First-principles data

r2SCAN run on ZrY14La (P4/mmm), neutral vacancy on the Y sublattice (site 2 of 5), calculated in a cell of 32 atoms finished: mean density of states in a window of roughly ±0.4 eV centred on EF = 1.605 states/eV per atom
HSE12 run on GaMg8 (I4/mmm) finished: mean density of states in a window of roughly ±0.4 eV centred on EF = 0.319 states/eV per atom